Q: What does binary-encounter-Bethe (BEB) theory on Hartree-Fock orbitals with an ωB97M-V threshold give for gaseous MoMeF3 (name: trifluoro(methyl)molybdenum) (remark: not checked against measurements; Hartree-Fock's electronic state may differ from DFT's)?
A: The maximum total EI cross section is 9.65 Å² and the electron kinetic energy at the ionisation cross-section peak (E_peak) is 100 eV.

Q: What does DD-r²SCAN give for Au on Si's site in α-quartz SiO2 (space group P3221) (net spin 2 μB at charge +1 and 1 μB at charge 0) (remark: from an extrapolated curve; such barriers missed their lab check, and real ones can be far lower)?
A: The classical thermal barrier for hole capture from the 1D configuration-coordinate model, starting charge state 0 is 0.37 eV.

Q: What does r²SCAN+rVV10 give for the etch step (*Ge)(*GeF)(*Si)SiF + F2(g) → (*Ge)(*Si)SiF2 + *GeF2 (F2 breaking the Si-Ge dimer bond) on Si0.5Ge0.5(100) (2×1) reconstruction with one F on each atom of the dimers (starting geometry around one Si atom: bonds of 1.59 Å (Si-F), 2.36 Å (Si-Si), 2.39 and 2.47 Å (Si-Ge), in a cell of 1.22 nm²) (remark: not checked against measurements; one random arrangement of the alloy)?
A: The reaction energy from the separated reactants to the product is -7.78 eV.

Task: estimate the optB88-vdW//rev-vdW-DF2 result for the reaction Ti(N(CH3)2)2(Cp)* → Ti(N(CH3)2)2* + (Cp)* on Si-terminated C54-TiSi2(111) (remark: this method puts whole depositions too far uphill; the surface itself rearranges).
Answer: energy change of the surface reaction, each species adsorbed on its own 0.39 eV